At the DFT-r2SCAN level, aluminum substituting for nickel at the coincidence interface of NiAl(110) with N-terminated wurtzite-type AlN(000-1) (antisite defect on the most open Ni site, 0.93 nm² of interface per antisite atom, 8:11 commensurate surface cells, in-plane rotation 12.4°, AlN strained 3.7% and -2.7%) (remark: not checked against measurements; an idealized interface, with no sites tried inside the AlN) shows a segregation energy relative to a substitutional site in bulk NiAl (negative = favorable segregation) of -1.68 eV.

According to DFT-r2SCAN, the Σ5 (210)[001] symmetric tilt coincidence-site-lattice boundary in CsCl-type NiAl with Ti occupying the Al site (most compressed Al substitutional site, solute coverage 1/0.73 nm⁻²) (remark: not checked against measurements) has a segregation energy relative to a substitutional site in bulk NiAl (negative = favorable segregation) of -0.12 eV.

At the r2SCAN+rVV10 level, Cl substituting for Al at the coincidence interface of NiAl(110) with two sheets of graphene (substituting on the most compressed Al site, one solute atom per 1.04 nm², matched at 9:20 surface cells, rotated by 30°, graphene strained by 0.8% and -1.2%) (remark: not checked against measurements; an idealized interface, with no sites tried inside the graphene) shows a segregation energy relative to a substitutional site in bulk NiAl (negative = favorable segregation) of -0.35 eV.

At the DFT-r2SCAN level, Ta substituting for Ni at the coincidence interface of NiAl(110) with bcc Ta(110) (substituting on the most compressed Ni site, solute coverage 1 atom/0.70 nm², coincidence of 2:3 surface cells, twist angle 0°, in-plane strain in Ta of 0.1% and 0.1%) (remark: not checked against measurements; an idealized interface, with no sites tried inside the Ta) shows a segregation energy relative to a substitutional site in bulk NiAl (negative = favorable segregation) of 0.06 eV.

At the DFT-r2SCAN level, Co on the Al site at the coincidence interface between NiAl(110) and O-terminated α-quartz SiO2(0001) (on the most open Al position, 1 solute per 1.74 nm², 15:8 surface-cell ratio, 30° in-plane rotation, SiO2 under 2.9% and 0.8% strain) (remark: not checked against measurements; an idealized interface, with no sites tried inside the SiO2; the partner has distorted) shows a segregation energy relative to a substitutional site in bulk NiAl (negative = favorable segregation) of 0.22 eV.